## Mo2Sb3O9(BO3) (P1)
r²SCAN with independent particles and HSE06's gap, where absorption reaches 1 per μm results
remark: by direct transitions alone, 0.21 eV above the indirect gap
photon energy at α = 1 × 10⁴ cm⁻¹: 3.29 eV

## Ca3SbAs (R-3)
r²SCAN with independent particles and r²SCAN's gap, where absorption reaches 1 per μm results
remark: by direct transitions alone, 0.16 eV above the indirect gap
photon energy at α = 1 × 10⁴ cm⁻¹: 1.88 eV

## Hg3SiS2F6 (P-3m1, #164)
r²SCAN+rVV10 with independent particles and HSE06's gap, where absorption reaches 1 per μm results
remark: by direct transitions alone, 0.42 eV above the indirect gap
photon energy at α = 1 × 10⁴ cm⁻¹: 4.89 eV

## Ba3SnH2 (Cmcm, #63), gap: G0W0, wavelength: 1064, thickness: 500
r²SCAN with independent particles and G0W0's gap, where absorption reaches 1 per μm results
photon energy at α = 1 × 10⁴ cm⁻¹: 0.57 eV

## NaMgAs (P4/nmm, #129)
r²SCAN+rVV10 with independent particles and r²SCAN+rVV10's gap, where absorption reaches 1 per μm results
photon energy at α = 1 × 10⁴ cm⁻¹: 1.75 eV

## SiC (R-3m)
r²SCAN+rVV10 with independent particles and HSE06's gap, where absorption reaches 1 per μm results
remark: by direct transitions alone, 0.33 eV above the indirect gap
photon energy at α = 1 × 10⁴ cm⁻¹: 2.11 eV

## NbNBr2 (Imm2, #44)
an independent-particle absorption spectrum (r²SCAN+D4, shifted to HSE06's gap) results
remark: by direct transitions alone, 0.27 eV above the indirect gap
photon energy at α = 1 × 10⁴ cm⁻¹: 1.73 eV

## CsBrF (I4/mmm, #139)
r²SCAN+rVV10 with independent particles and HSE06's gap, where absorption reaches 1 per μm results
remark: by direct transitions alone, 0.36 eV above the indirect gap
photon energy at α = 1 × 10⁴ cm⁻¹: 4.21 eV